DFT results

Within HSE06 hybrid DFT, Cd5STe4 in R3m is found to have a volume of 33.3 Å³ per atom. intermetallic MgTiRuIr in F-43m (biaxially strained by +2% in the (111) plane) was studied in r2SCAN+rVV10, where its volume equals 14.8 Å³ per atom. SeTeY2 in R3m was studied in r2SCAN meta-GGA, where its volume equals 26.6 Å³ per atom. Co2InGe2 (cobalt indium germanide) in P-3m1 was studied in HSE06 hybrid DFT, where its calculated band gap equals 0.00 eV. intermetallic RuRhGa2 in P4/mmm was studied in HSE06 hybrid DFT, where its density of states within about 0.2 eV of the Fermi level equals 0.209 states/eV per atom, its mean Fermi velocity equals 9.811 10⁵ m/s, its shear modulus (Hill average) equals 110.5 GPa, its Young's modulus (Hill average) equals 285.0 GPa, its elastic constant C11 equals 369.8 GPa and its elastic constant C12 equals 155.3 GPa. BaAu3Ga2 in P6/mmm (on the lattice of BaPd3Ga2) was studied in r2SCAN meta-GGA, where its lowest optical phonon at the zone centre (negative if imaginary) equals 48.05 cm⁻¹, its resistivity from phonons at 300 K (in the basal plane) equals 51.71 μΩ cm, its resistivity from phonons at 300 K (along c) equals 21.80 μΩ cm, its electron-phonon coupling constant λ equals 0.841 and its electrons' mean free path at 300 K equals 4.113 nm. YScAu4 in C2/m was studied in r2SCAN meta-GGA, where its volume equals 19.6 Å³ per atom. Within vdW-DF-cx, InAlN2 in I-42d (-1.5% uniaxial strain along [001], other dimensions held) is found to have a calculated smallest direct gap of 1.502 eV. When Al0.5In0.5N (alloy, wurtzite, P63mc) is measured, the optical gap is 2.56 eV (film, sputtered on sapphire, degenerate n-type 10^20-10^21 cm-3, Burstein-Moss shifted). Within r2SCAN meta-GGA, Fr3CsPt2H4 (francium cesium platinum hydride) in Amm2 is found to have a calculated band gap of 1.62 eV. Within r2SCAN+rVV10, AlGa3P2Sb2 in R3m (uniaxially strained by +2.4% along [11-20], zero transverse strain) is found to have an energy relative to the unstrained cell of 4.801 meV/atom and a uniaxial stress, positive in tension of 2.672 GPa. intermetallic La2Pd3NiAl2 in P3m1 was studied in GGA-PBEsol, where its resistivity at 300 K equals 20.6 μΩ cm. intermetallic HfRhBi in F-43m was studied in PET-OMAD-S (machine-learned potential) (remark: without LO-TO splitting), where its highest zone-center phonon frequency equals 181 cm⁻¹.